Simulation summary

Within r2SCAN-D4//ωB97X-D3(BJ), gaseous VCl (name: vanadium monochloride) (remark: not checked against measurements) is found to have an adiabatic ionization energy of 7.57 eV, a vertical electron affinity of 0.85 eV, an adiabatic EA of 0.86 eV and a vertical detachment energy of the anion of 0.94 eV. A Zn_Ga center in ZnGaInO4 (P2/m) (Ga and Zn ordered in rows, charge 0, spin 1/2, about Cs symmetry, nucleus: Zn with 5 O at 1.96 to 2.17 Å, 2.07 Å from the atom with the most spin, mean of 2 alike) was studied in r2SCAN on HSE06 geometries, where its quadrupole coupling constant of ⁶⁷Zn equals 15.2 MHz and its Voronoi spin population of the atom equals 0.010 electrons. the gas-phase ion-pair formation e⁻ + Pt(CO)2(CNMe) → Pt(CO)2⁺ + CNMe⁻ (as loosely held pieces) + e⁻ (CNMe: methyl isocyanide) was studied in PBE0-D3(BJ)//ωB97X-D3(BJ) (remark: not checked against measurements), where its thermodynamic threshold (T = 0 K) equals 10.64 eV. Within r2SCAN+rVV10, the perovskite modification of DyAlO3 (fully relaxed, space group Pnma) (remark: not checked against measurements) is found to have an ECoN(Al) of 6, a largest aluminum shift from the ideal position of 0.00 Å and a largest oxygen shift from the ideal position of 0.45 Å.